CuGa3Sb2Te2 in P-4m2; PBEsol; compression modulus: 53 GPa